First-principles data

A neutral Mg vacancy defect (VMg) in MgRh3B (Amm2, No. 38) (30-atom cell, μ_i = μ_i(pure element)) was studied in r2SCAN, where its formation energy equals 2.32 eV. Within BLYP, a neutral Se vacancy defect (VSe) (site 3 of 3) in Ge6TeSe5 (Cm, No. 8) (36-atom cell, μ_i = μ_i(pure element)) (remark: doubtful: it includes the strain energy of another functional's geometry) is found to have a formation energy of 1.93 eV. MoPtNi2 (I-4m2, No. 119) was studied in r²SCAN+rVV10, where its density of states within about 0.2 eV of the Fermi level equals 0.742 states/eV per atom and its mean Fermi velocity equals 3.221 10⁵ m/s. Within AM05, a Pd-on-Rh substitution (PdRh) in BaRhPt2Ga4 (R-3m, No. 166) (1-in-4 replacement) is found to have a density of states within about 0.4 eV of the Fermi level of 0.408 states/eV per atom. Neutral I on the Cl site (ICl) in Y2H2ClI3 (P3m1, No. 156) (32-atom cell, μ_i = μ_i(pure element)) was studied in r²SCAN+D3(BJ), where its formation energy equals 1.03 eV. A freestanding sheet of TiVPtSe6 (Cm, No. 8) (1L) was studied in r²SCAN+D3(BJ), where its formation energy equals -0.73 eV per atom. Within PET-OMat-S (machine-learned potential), Co2NbGe2 (I4/mmm, No. 139) is found to have a shear modulus (Hill average) of 61.42 GPa, a Young's modulus (Hill average) of 164.6 GPa, a Poisson's ratio (Hill average) of 0.340, a longitudinal speed of sound in a polycrystal of 5.496 km/s, a transverse speed of sound in a polycrystal of 2.704 km/s and an elastic Debye temperature of 374.4 K. A neutral S vacancy defect (VS) in ordered InSe0.75S0.25 (P-3m1, No. 164) (48-atom cell, μ_i = μ_i(pure element)) was studied in N12 (remark: doubtful: it includes the strain energy of another functional's geometry), where its formation energy equals 2.32 eV. A neutral Au vacancy (site 1 of 2) in AuAsS4 (P-1) (36-atom cell) was studied in rVV10, where its net spin moment of the cell equals 1 μB and its largest spin moment on one atom equals 0.201 μB. Within HSE06+D3(BJ), a Te-on-Bi substitution (TeBi) in Bi2Ge3O9 (P63/m, No. 176) (1-in-4 replacement) is found to have a calculated widest gap near the Fermi level of 4.361 eV and a calculated gap between filled and empty levels of 0.000 eV. Pb substituting for Nb in NbPdSi (Pnma) (25% Pb) was studied in r2SCAN, where its lattice constant a equals 6.694 Å, its lattice constant b equals 3.744 Å, its lattice constant c equals 7.676 Å, its mean distance from the doped site to its 13 nearest neighbours equals 3.040 Å and its change in volume per atom equals 6.395 %. Within r²SCAN+rVV10, Be substituting for Ni in Ni2SiO4 (Fd-3m) (25% Be) is found to have a net spin moment of the cell of 6 μB and a largest spin moment on one atom of 1.675 μB. The (0001) surface of Co3Ga2Al2 (R-3m) (12.8 Å film) was studied in PBEsol+DMFT, where its largest lasting moment of a d shell in the paramagnet equals 0.190 μB, its largest instantaneous moment of a d shell equals 1.348 μB and its mass enhancement of the quasiparticles equals 1.324. Ni3PtPd8Tl4 (I4/mmm, No. 139) was studied in SOGGA, where its density of states within about 0.4 eV of the Fermi level equals 1.012 states/eV per atom, its spin polarisation near the Fermi level equals -28.36 %, its largest spin moment on one atom equals 0.495 μB and its energy of mixing from PtPd2Tl and NiPd2Tl in the P4/mmm structure equals 3.659 meV/atom. Within PBEsol, Mn2In3 (P4/m, No. 83) (remark: not the ground state) is found to have a volume of 17.9 Å³ per atom. Within HSE06, the (001) surface of ZnO2 (Pa-3) (4.9 Å film) is found to have a mean distance to the nearest neighbour of 1.659 Å, a distance between the film's outermost nuclei of 3.272 Å and a shortest distance between two atoms of 1.470 Å.